Relaxed structures from a DFT study of one Br atom on free-standing monolayer h-BN with a six-atom hole (one ring)

They can include metastable forms, forms that only their symmetry keeps from distorting, and reference structures, such as a clean host or a free molecule. Many lattices were held, and may come from another functional. Learned potentials proposed many of the starting structures, and made any amorphous part.

A sheet (33 B, 1 Br and 33 N atoms, net moment 1 μB), relaxed in r2SCAN+rVV10:
67
Lattice="14.9898 0 0 -7.4949 12.9816 0 0 0 14" pbc="T T F"
N 3.761 0.685 0.037
N 6.252 0.706 0.033
N 8.735 0.706 0.029
N 11.226 0.685 0.029
B 5.035 1.437 0.034
B 7.493 1.434 0.03
B 9.952 1.437 0.028
B 2.801 1.613 0.038
B 12.186 1.613 0.032
N -0.002 2.814 0.041
N 2.485 2.905 0.038
N 5 2.878 0.033
N 7.493 2.877 0.028
N 9.987 2.878 0.028
N 12.502 2.905 0.036
B -1.152 3.577 0.039
B 1.149 3.577 0.039
B 3.769 3.634 0.033
B 6.252 3.608 0.028
B 8.734 3.608 0.026
B 11.218 3.634 0.031
N -1.245 5.035 0.038
N 1.242 5.035 0.037
N 3.749 5.05 0.03
N 6.246 5.043 0.023
N 8.741 5.043 0.022
N 11.237 5.05 0.031
B -2.482 5.758 0.034
B -0.002 5.76 0.037
B 2.479 5.758 0.033
B 5 5.775 0.024
B 7.493 5.77 0.019
B 9.987 5.775 0.024
N -2.496 7.195 0.032
N -0.002 7.201 0.036
N 2.493 7.195 0.03
N 4.998 7.207 0.02
N 7.493 7.207 0.014
N 9.989 7.207 0.02
B -3.743 7.923 0.025
B -1.247 7.918 0.034
B 1.244 7.918 0.033
B 3.739 7.923 0.024
B 6.246 7.934 0.016
B 8.741 7.934 0.015
N -3.74 9.352 0.024
N -1.246 9.357 0.033
N 1.243 9.357 0.032
N 3.737 9.352 0.023
N 6.249 9.376 0.016
N 8.737 9.376 0.013
B -4.987 10.114 0.02
B -2.497 10.073 0.03
B -0.002 10.074 0.033
B 2.494 10.073 0.028
B 4.984 10.114 0.023
B 7.493 10.058 0.015
N -4.967 11.502 0.024
N -2.486 11.518 0.032
N -0.002 11.521 0.033
N 2.483 11.518 0.028
N 4.964 11.502 0.03
Br 7.493 12.044 0.022
B -3.778 12.18 0.031
B -1.25 12.231 0.033
B 1.247 12.231 0.03
B 3.775 12.18 0.029
